DFT results

W on Ga's site with added F near the interface of amorphous HfO2 on amorphous InGaZnO4, 2.8 Å into the amorphous InGaZnO4 from interface 1; r2SCAN meta-GGA (remark: one site in one model; a lower state of another sort isn't counted; its depth differs with its charge; not checked against measurements); binding energy (positive if bound) relative to a free F atom (Fermi level at the VBM of amorphous InGaZnO4) 2.51 eV; binding energy (positive if bound) relative to a free F atom (Fermi level at mid-gap of amorphous InGaZnO4) 3.27 eV; binding energy (positive if bound) relative to a free F atom (Fermi level at the CBM of amorphous InGaZnO4) 4.02 eV
oxygen-vacancy–fluorine complex near the interface of SiO2-capped polar Al0.25Ga0.75N, 1.0 Å into the a-SiO2 layer from interface 1 with the (0001) metal face of Al0.25Ga0.75N; HISS (remark: one site in one model; not checked against measurements); binding energy (positive if bound) relative to a free F atom (charge +1 before and after) 7.44 eV; binding energy (positive if bound) relative to a free F atom (charge 0 before and after) 5.55 eV; binding energy (positive if bound) relative to a free F atom (Fermi level at the CBM of Al0.25Ga0.75N) 6.15 eV
V_O + F near the interface of m-HfO2(001) on amorphous SiO2, 0.6 Å from interface 1 on the amorphous SiO2 side; r2SCAN meta-GGA (remark: one site in one model; not checked against measurements); binding energy (positive if bound) relative to a free F atom (charge +1 before and after) 6.95 eV; binding energy (positive if bound) relative to a free F atom (charge 0 before and after) 5.07 eV; binding energy (positive if bound) relative to a free F atom (Fermi level at the VBM of monoclinic HfO2) 2.89 eV; binding energy (positive if bound) relative to a free F atom (Fermi level at mid-gap of monoclinic HfO2) 5.18 eV
N dangling-bond defect (two N–Ga back bonds, one N–Al) after F addition, in the interfacial region of Al2O3 on Al0.25Ga0.75N(0001), 1.3 Å inside Al0.25Ga0.75N from interface 2, Al2O3/Al0.25Ga0.75N on the (000-1) N face; HISS (remark: one site in one model; the site was built around H, so may be tight; a lower structure may be missing; not checked against measurements); binding energy (positive if bound) relative to a free F atom (charge 0 before and after) 2.32 eV; binding energy (positive if bound) relative to a free F atom (Fermi level at the VBM of Al0.25Ga0.75N) 2.32 eV
N dangling bond + F, backed by two Si, near the interface of Si3N4 on polar Al0.25Ga0.75N faces, 3.3 Å into the a-Si3N4 layer from interface 1 with the (0001) metal face of Al0.25Ga0.75N; r2SCAN meta-GGA (remark: one site in one model; the defect moves or rebonds away from this site; the site was built around H, so may be tight; a lower structure may be missing; the passivant doesn't stay bonded at the defect; not checked against measurements); binding energy (positive if bound) relative to a free F atom (charge -1 before and after) 2.30 eV; binding energy (positive if bound) relative to a free F atom (Fermi level at mid-gap of Al0.25Ga0.75N) 2.30 eV; binding energy (positive if bound) relative to a free F atom (Fermi level at the CBM of Al0.25Ga0.75N) 3.75 eV